A freestanding sheet of δ-GaSe (2 layers thick) was studied in PBE+D4, where its electron effective mass equals 0.14 m0. VNbO5 in P2/m was studied in PBE, where its electron effective mass equals 1.19 m0. Within rev-vdW-DF2, a freestanding sheet of PdSeO3 in P2_1/m (2 layers thick) (remark: doubtful) is found to have an electron effective mass of 2.41 m0. GaAlSc2O6 in R3 was studied in WC, where its electron effective mass equals 0.59 m0. Within PBE, GaSc5N6 in C2/m (remark: doubtful: the gap is so narrow that the bands may be inverted) is found to have an electron effective mass of 0.24 m0. Within PBEsol, Zn5SeTe4 in R3m is found to have an electron effective mass of 0.10 m0. Within PBE, PbZrLi4O6 in C2 is found to have an electron effective mass of 0.66 m0. Within rSCAN, Mg2Ge2C2SeS in Fmm2 is found to have an electron effective mass of 0.36 m0. defect stannite In2ZnSe4 was studied in PBEsol, where its electron effective mass equals 0.10 m0. BiSb3I12 in R3 was studied in AM05, where its electron effective mass equals 0.76 m0. AlGa4PAs4 in Imm2 was studied in PBEsol, where its electron effective mass equals 0.06 m0. A freestanding sheet of GaInSeS was studied in r²SCAN, where its electron effective mass equals 0.23 m0. Within rev-vdW-DF2, a freestanding sheet of 3R-MoSe2 (4 layers thick) (remark: doubtful) is found to have an electron effective mass of 0.67 m0. Within r²SCAN, In2PBr in Pmn2_1 is found to have an electron effective mass of 0.38 m0. Within PBE, HfGeO4 in P2/c is found to have an electron effective mass of 0.53 m0. Zn2HgCd2Se4S in Cm was studied in PBEsol, where its electron effective mass equals 0.06 m0.